DFT results

Crystal & Symmetry & Functional & Remark & Mixing energy relative to BaTiTe₃ and SrTiTe₃ in the P63/mmc structure [meV per atom] \\
\hline
ordered Ba₀.₅Sr₀.₅TiTe₃ & P-6m2, no. 187 & MACE-MPA-0 (machine-learned potential) & doubtful: the cell and its end members may not have kept one structure & 2.464 \\